DFT results

CaIn2O4 in Fd-3m, start: r²SCAN; G₀W₀@r²SCAN; minimum direct G0W0 band gap (r2SCAN starting point) 4.10 eV; Eg,dir − Eg (G0W0 on r2SCAN) 0.00 eV [observed: CaIn2O4 (Pnma): band gap = 3.2 eV (powder, approximate, RuO2-loaded photocatalyst)]
CuHg2AlS4 in I-42m; r2SCAN; interband spacing to the next-higher band at the electron band edge 2.92 eV; smallest separation ΔE_min to the next band for near-edge hole states 0.00 eV; minimum eigenvalue of the hole effective-mass tensor 2.13 m_0; mh* along the heaviest direction 2.63 m_0; absolute VBM offset between spin channels 0.00 eV; splitting between the top two valence bands at the VBM 0.16 eV
B2 LiPd; PBEsol; shear modulus 30 GPa; E 82 GPa
Zr3Bi in I-4; r2SCAN; net spin moment 0.00 μB/atom
Hf2ZrSi2 (211) in P4/mbm; r2SCAN; electron work function 3.78 eV
CsCl-type GdZn (110); r2SCAN (remark: on (110), next to Gd and Zn); r2SCAN dissociative adsorption energy of CH4 (adjacent fragments) -0.37 eV
SrMg2(PO4)2 in P-3; PBE0; net spin moment 0.00 μB/atom
ordered HgTe0.75S0.25 (001) in P-4m2; r2SCAN; surface energy σ 0.13 J m-2
Cd2SiO4 (001) in Fddd; r2SCAN; surface energy σ 0.96 J m-2
Zn12W11SeO48 in C2; r²SCANh; calculated band gap with SOC 3.84 eV; D_calc 7.80 g/cc; ΔE vs. competing phases 16 meV/atom
CrCoPt2 in P4/mmm, (111) surface; r2SCAN; H2O adsorption energy (r2SCAN) -0.77 eV; NH3 adsorption energy (r2SCAN) -1.15 eV; ΔEad(H2O) − ΔEad(NH3) from DFT with r²SCAN 0.39 eV
Ga16Sn7TcO32 (010) in Cm; r2SCAN (remark: perhaps lowered by a distortion); surface energy σ 0.79 J m-2